formula & case & theory & result \\
\hline
aqueous [Zn(C2H2O2S)(H2O)4] & octahedral, singlet, ligand bound by 1 carboxyl O and 1 thiol S; ligand, in any protonation state: thioglycolate & B3LYP-D4/C-PCM with 12 explicit outer waters & mean Zn–O_carboxyl distance 2.105 Å; mean bond length from Zn to the ligand's thiol S 2.409 Å; average Zn–Ow bond distance 2.193 Å; number of hydrogen bonds accepted from the solute by outer-shell water molecules 8; number of H-bonds accepted from outer-shell waters 7 \\
[Zn(C2H3O2)(OH)(H2O)3] in aqueous solution & trigonal bipyramidal, singlet, ligand bound by 1 carboxyl O; ligand, in any protonation state: acetate & B3LYP-D4/C-PCM with 12 explicit outer waters & mean Zn–O_carboxyl distance 2.019 Å; average zinc–hydroxide bond distance 1.983 Å; average Zn–Ow bond distance 2.134 Å; number of hydrogen bonds accepted from the solute by outer-shell water molecules 6; number of H-bonds accepted from outer-shell waters 6 \\
[Zn(C2O4)2(H2O)]²⁻(aq) & trigonal bipyramidal, singlet, ligand bound by 4 carboxyl O; ligand, in any protonation state: oxalate & B3LYP-D4/C-PCM with 12 explicit outer waters & mean Zn–O_carboxyl distance 2.061 Å; average Zn–Ow bond distance 2.018 Å; number of hydrogen bonds accepted from the solute by outer-shell water molecules 2; number of H-bonds accepted from outer-shell waters 9 \\
[Zn(C2O4)(OH)(H2O)2]- in aqueous media & trigonal bipyramidal, singlet, ligand bound by 2 carboxyl O; ligand, in any protonation state: oxalate & B3LYP-D4/C-PCM with 12 explicit outer waters & mean Zn–O_carboxyl distance 2.100 Å; average zinc–hydroxide bond distance 1.951 Å; average Zn–Ow bond distance 2.103 Å; number of hydrogen bonds accepted from the solute by outer-shell water molecules 5; number of H-bonds accepted from outer-shell waters 7 \\
aqueous [Zn(C4H2O4)(H2O)5] & octahedral, singlet, ligand bound by 1 carboxyl O; ligand, in any protonation state: maleate & B3LYP-D4/C-PCM with 12 explicit outer waters & mean Zn–O_carboxyl distance 2.059 Å; average Zn–Ow bond distance 2.150 Å; number of hydrogen bonds accepted from the solute by outer-shell water molecules 7; number of H-bonds accepted from outer-shell waters 7 \\